MoN2Nb in No. 164, uniaxial strain ∥ [0001]: +1% / DFT-PBE / lattice constant a: 2.889 Å / cell parameter along the c axis: 5.825 Å / crystal density: 8.554 g/cm³ / mean nearest-neighbour distance: 2.205 Å / shortest Nb–neighbor distance in the first coordination shell: 2.233 Å / maximum first-shell Nb–neighbour separation r_max: 2.233 Å